Calculated properties

* AgCNS in Pnnm: MACE-MPA-0 (machine-learned potential) minimum optical phonon frequency ω_min at the Γ point (imaginary modes negative) 18.98 cm^-1
* V4WC4 in I4/m: r2SCAN minimum optical phonon frequency ω_min at the Γ point (imaginary modes negative) 113.0 cm^-1
* CuInSTe in I212121: PBEsol minimum optical phonon frequency ω_min at the Γ point (imaginary modes negative) 56.23 cm^-1
* Ta5Zr in Cmmm, on the lattice of Ta5Nb: PET-OMat-S (machine-learned potential) minimum optical phonon frequency ω_min at the Γ point (imaginary modes negative) 54.95 cm^-1